Computed values

wurtzite GaN (space group P63mc), Ti on Ga's site, charge 0, spin 1/2, about Cs symmetry, nucleus: Ga with 4 N at 1.93 to 1.95 Å, 3.23 Å from the atom with the most spin, mean of 2 alike
functional: r2SCAN on HSE06 geometries
remark: the isotropic part lacks core polarization; in a test radical the isotropic part was over 25% off the all-electron value
isotropic hf interaction constant a of ⁶⁹Ga: 90.0 MHz
Ga-69 dipolar hyperfine constant A_dip (A∥ = A_iso + 2A_dip): 2.50 MHz

monoclinic gallium oxide, Fe replacing Ga (FeGa), charge +1, spin 2, on the Ga site with 6 O at a mean 2.00 Å, about C1 symmetry, nucleus: Ga with 6 O at 1.92 to 2.15 Å, 3.11 Å from the atom with the most spin
functional: PBEsol on HSE06 geometries
remark: the ground state is unsure; the isotropic part lacks core polarization
isotropic hf interaction constant a of ⁶⁹Ga: 5.10 MHz
Ga-69 dipolar hyperfine constant A_dip (A∥ = A_iso + 2A_dip): 0.83 MHz

gallium arsenide (GaAs), arsenic–gallium divacancy (VAs–VGa), charge +1, spin 1/2, about Cs symmetry, nucleus: Ga with 4 As at 2.44 to 2.50 Å, 5.91 Å from the atom with the most spin, mean of 2 alike
functional: r2SCAN on HSE06 geometries
remark: sensitive to the k-mesh; the isotropic part lacks core polarization; in a test radical the isotropic part was over 25% off the all-electron value
isotropic hf interaction constant a of ⁶⁹Ga: 45.9 MHz
Ga-69 dipolar hyperfine constant A_dip (A∥ = A_iso + 2A_dip): 7.30 MHz

IGZO (InGaZnO4) (space group P2/m, monoclinic), complex formed by an In vacancy defect and an interstitial H atom (Vac_{In}–H_{i}), Ga and Zn ordered in rows, charge -1, spin 1/2, on the In site with 6 O at a mean 2.19 Å, about Cs symmetry, nucleus: Ga with 5 O at 1.87 to 2.17 Å, 3.7 Å from the atom with the most spin, mean of 2 alike
functional: DD-PBE0 on HSE06 geometries
remark: the isotropic part lacks core polarization
isotropic hf interaction constant a of ⁶⁹Ga: -2.92 MHz
Ga-69 dipolar hyperfine constant A_dip (A∥ = A_iso + 2A_dip): 0.37 MHz